Computed values

compound & space group & system & theory & remark & surface energy [J m⁻²] \\
\hline
La$_{4}$As$_{2}$TeS (110) surface & Imma, no. 74 & 6.1 Å thick film & DFT (PBEsol) & - & 0.61 \\
CdIn$_{4}$Sb$_{4}$S (11$\bar{2}$0) surface & R3m, no. 160 & 9.1 Å thick film & DFT-LDA & doubtful: it includes the strain energy of another functional's geometry & 0.45 \\
Ti$_{3}$S (110) surface & Cmcm, no. 63 & 9.4 Å thick film & HSE12 & doubtful: it includes the strain energy of another functional's geometry & 2.28 \\
Pd$_{7}$Ag$_{2}$ (11$\bar{2}$0) surface & P$\bar{3}$1m, no. 162 & 9.6 Å thick film & EAM (force field) & - & 1.57 \\
Pb$_{3}$SnSe$_{2}$Te$_{2}$ (010) surface & Cm, no. 8 & 6.6 Å thick film & hybrid DFT (HSE06) & - & 0.37 \\
Fe$_{8}$Co$_{2}$Si (100) surface & C2/m, no. 12 & 13.7 Å thick film & HSEsol & doubtful: it includes the strain energy of another functional's geometry & 2.74 \\
BaCu2Al & Pmmn & (010) surface, 6.9 Å film & vdW-DF2 & - & 0.81 \\
Cr$_{2}$Al (10$\bar{1}$0) surface & P$\bar{3}$m1, no. 164 & 7.0 Å thick film & DFT (PBEsol) & - & 3.35 \\
MgTi$_{4}$O$_{8}$ (001) surface & F$\bar{4}$3m, no. 216 & 8.4 Å thick film & DFT (PBEsol) & - & 0.71 \\
V$_{3}$C (010) surface & Pnma, no. 62 & 13.1 Å thick film & DFT (PBEsol) & - & 3.46 \\
Ta$_{3}$Nb$_{4}$ (110) surface & I4/mmm, no. 139 & 9.3 Å thick film & r²SCAN+SOC & doubtful: it includes the strain energy of another functional's geometry & 2.35 \\
MgSnSb2 & I-42d & (110) surface, 9.2 Å film & DFT (PBEsol) & - & 0.49 \\
ordered Mg$_{0.25}$Zn$_{0.75}$S (010) surface & Cm, no. 8 & 9.6 Å thick film & hybrid DFT (HSE06) & - & 0.45 \\
FrLiPo (100) surface & P4/nmm, no. 129 & 15.4 Å thick film & DFT (PBEsol) & - & 0.26 \\
Zr2TiZn3 & P4/mmm & (101) surface, 9.2 Å film & PET-MAD-S 1.6 (machine-learned potential) & - & 2.07 \\
PdAuIn (11$\bar{2}$0) surface & R$\bar{3}$m, no. 166 & 6.6 Å thick film & DFT (PBEsol) & - & 0.92 \\